orthorhombic Ti$_{2}$VGe$_{6}$(001) slab [C222], film thickness 6.7 Å / PET-OMat-S (machine-learned potential) / γ$_{surf}$ 1.24 J/m^2
cubic Ni$_{4}$SnSiO$_{8}$ [F$\bar{4}$3m] / HSE06 (remark: doubtful: it includes the strain energy of another functional's geometry) / mixing energy relative to Ni$_{2}$SiO$_{4}$ and Ni$_{2}$SnO$_{4}$ in the Fd$\bar{3}$m structure 21.98 meV per atom
orthorhombic ScAu$_{2}$Si(001) slab [Cmcm], film thickness 6.9 Å / HSE06 (remark: doubtful: it includes the strain energy of another functional's geometry) / γ$_{surf}$ 1.50 J/m^2
tetragonal LiAgAl$_{2}$Se$_{4}$ [I$\bar{4}$] / HSE06 / harmonic mean of the directional hole effective masses 1.369 m₀
monoclinic Rh$_{3}$Cu$_{7}$(100) slab [C2/m], film thickness 12.9 Å / PET-OMat-S (machine-learned potential) / γ$_{surf}$ 2.08 J/m^2
VZn8 [I4/mmm] / r²SCAN / unit cell dimension a 8.114 Å / unit cell dimension c 3.850 Å / density 7.520 g/cc / avg. NN distance r$_{NN}$ 2.677 Å / average distance between Zn and its 12 nearest neighbours 2.708 Å
tetragonal Sc$_{2}$Rh$_{4}$Pt$_{2}$B [I4/mmm] / SevenNet-0 (machine-learned potential) / ΔE$_{f}$ -0.86 eV/atom
monoclinic Al$_{6}$NAsSb$_{4}$ [C2], V$_\text{Sb}^{0}$ (site 4 of 4), 36-atom supercell, elemental reference states / r2SCAN+D3(BJ)-ATM+SOC (remark: doubtful: it includes the strain energy of another functional's geometry) / formation enthalpy 2.82 eV